Simulation summary

DFT (PBEsol) run on gadolinium yttrium nitride (GdYN2) (P-6m2), P = 5 GPa finished: total magnetic moment per atom = 1.75 μ_B/atom
DFT (PBEsol) run on tin hafnium oxide (SnHf2O6) (C2) finished: Debye characteristic temperature from elastic data = 148.8 K
DFT (PBEsol) run on barium aluminum titanium oxide (BaAl2TiO6) (P4/mmm) finished: harmonic mean of the directional hole effective masses = 1.673 m0
DFT (PBEsol) run on anatase TiO2, +2% (001) biaxial strain finished: lowest optical phonon frequency at Γ (imaginary shown as negative) = 99.70 1/cm
DFT (r2SCAN) run on CuScSTe (Pmm2), uniaxially strained by -2% along [001] (remark: without LO-TO splitting) finished: top zone-centre optical mode = 373 1/cm
PET-OMat-S (machine-learned potential) run on AlB2-type YB2, +2.4% (0001) biaxial strain finished: energy relative to the unstrained structure = 13.87 meV/atom, mean in-plane stress σ∥ (positive = tensile) = 7.699 GPa
PET-OMAD-S (machine-learned potential) run on Ca5CdO6 (Cm), +1.5% uniaxial strain along [100], other dimensions held finished: energy relative to the unstrained structure = 1.876 meV/atom, uniaxial stress (tension positive) = 2.487 GPa
DFT-LDA run on murdochite-type MnNi6O8 (Fm-3m) (remark: not the ground state) finished: near-Fermi-level density of states (DOS, window half-width ≈ 0.4 eV) = 1.211 states/eV per atom, largest single-site spin moment (m_max) = 0.010 Bohr magnetons